First-principles data

Cs2HgI in Cmcm, on the lattice of Cs2HgBr; BEEF-vdW; mean density of states in a window of roughly ±0.2 eV centred on E$_F$ 0.536 states/eV per atom
Fe4Si3Ge in Im-3m; DFT-PBEsol (remark: doubtful); mean density of states in a window of roughly ±0.4 eV centred on E$_F$ 0.511 states/eV per atom
Lu$_4$CS$_3$ in I4/mmm; DFT-HSE06; formation enthalpy -1.72 eV per atom
La$_2$Ni$_2$Zn in C2/m; PET-OMat-S (machine-learned potential); cell volume per atom 20.6 Å³ per atom
ordered HfTa$_{0.5}$Nb$_{0.5}$Ge in Immm, applied [001]–[010] shear of +1.5%; DFT-PBEsol; mean density of states in a window of roughly ±0.2 eV centred on E$_F$ 0.453 states/eV per atom; E$_{strained}$ − E$_{unstrained}$ 1.005 meV/atom; shear stress 1.200 GPa
Lu$_2$Sn in P6$_3$/mmc; SevenNet-0 (machine-learned potential); wavenumber of the lowest-lying optical phonon at the Brillouin zone centre (negative if imaginary) 23.81 1/cm
TaVB4 in Immm; DFT-HSE06; formation enthalpy -0.74 eV per atom
Zr$_4$AgGa in I422, uniaxial [100] strain of -1.6%; DFT (LDA); mean density of states in a window of roughly ±0.2 eV centred on E$_F$ 1.176 states/eV per atom
VW$_2$Mo$_5$ in I4/mmm; DFT (LDA); mean density of states in a window of roughly ±0.2 eV centred on E$_F$ 0.529 states/eV per atom
Mg$_2$Ge$_2$P$_3$Bi in C2; DFT-r2SCAN; cell volume per atom 24.5 Å³ per atom
wurtzite ZnTe in P63mc, +3% biaxial strain in the (11-20) plane; MACE-MPA-0 (machine-learned potential); E$_{strained}$ − E$_{unstrained}$ 13.70 meV/atom; ⟨σ$_∥$⟩ (tension positive) 2.395 GPa
ε-Ti$_2$N in P4$_2$/mnm; DFT-HSE06; mean density of states in a window of roughly ±0.4 eV centred on E$_F$ 0.347 states/eV per atom; ω$_{max}$(Γ) of the simulation cell 660.3 1/cm